Calculated properties

| Crystal | Space group | Case | Method | Remark | Result | experiment |
|---|---|---|---|---|---|---|
| B2 CoFe | Pm-3m | at 7.5 GPa | PW91 | - | calculated band gap 0.00 eV | CoFe (phase not stated) at ambient pressure: band gap = 0 eV (metallic, no gap) |
| Cd3Se2Te | P3m1 | +1% biaxial strain in the (0001) plane | DFT-r2SCAN | - | energy relative to the unstrained cell 1.516 meV/atom; mean in-plane stress, positive in tension 0.781 GPa | - |
| monoclinic AuAg₃Sn₄ | No. 10 | - | SevenNet-l3i5 (machine-learned potential) | - | formation energy -0.04 eV/atom | - |
| tetragonal ordered PbS₀.₂Te₀.₈ | No. 139 | under biaxial strain of -1% in the (001) plane | GFN1-xTB (tight binding) | - | energy relative to the unstrained cell 4.582 meV/atom; mean in-plane stress, positive in tension -2.613 GPa | - |
| rhombohedral ordered Mg₀.₅Zn₀.₅O | No. 166 | - | vdW-DF-cx | - | volume 9.7 Å³/atom | - |
| cubic Ga₄AsN₃ | No. 215 | - | DFT (LDA) | without LO-TO splitting | highest zone-center phonon frequency 536 cm-1 | - |
| cubic YNiBi | No. 216 | at the lattice parameters of YPtBi | BLYP | - | Poisson's ratio (Hill average) 0.242; longitudinal speed of sound in a polycrystal 3.084 km/s; transverse speed of sound in a polycrystal 1.798 km/s; elastic Debye temperature 198.4 K | - |
| L12 Pt₃In | - | - | DFT-PBEsol | - | density 18.33 g/cm³; mean distance to the nearest neighbour 2.820 Å; lattice constant a 3.988 Å; mean distance from the In site to its 12 nearest neighbours 2.820 Å | density = 18.33 g/cm³ (yixunite), a = 3.99 Å (Cu3Au type) |
| orthorhombic SnC₂O₆ | No. 21 | - | HSE06@PBE | - | calculated band gap 3.75 eV | - |
| monoclinic Li₅TiP₃ | No. 15 | - | PET-OMat-S (machine-learned potential) | - | formation energy -0.79 eV/atom | - |
| NaLiBa2As2 | P-62m | +1.5% biaxial strain in the (10-10) plane | DFT-PBE | - | mean electron effective mass 0.18 m_e | - |
| MoReS₄ | - | 2D form, under an in-plane biaxial strain of +0.8% | CHGNet 0.3.0 (machine-learned potential) | without LO-TO splitting | highest zone-center phonon frequency 435 cm-1 | - |